DFT results

crystal, space group, method, result
C₇H₁₄ClNO₆, "P1̄, no. 2", r2SCAN+rVV10, shortest H–O bond length 0.97 Å; shortest H–N bond length 1.06 Å; shortest C–H bond length 1.09 Å; shortest C–O bond length 1.20 Å; shortest C–N bond length 1.48 Å; shortest H–Cl bond length 2.02 Å
CeI₂Br₂, "C2/c, no. 15", r2SCAN+rVV10, shortest Ce–Br bond length 2.66 Å; shortest Ce–I bond length 3.06 Å
LuCo(CO₃)₂, "R3̄, no. 148", r2SCAN+U, shortest C–O bond length 1.29 Å; shortest Lu–O bond length 2.23 Å; shortest Co–O bond length 2.25 Å
Ca₅Ag, "C2/m, no. 12", DFT-r2SCAN, shortest Ca–Ag bond length 3.08 Å; closest Ca–Ca contact distance 3.67 Å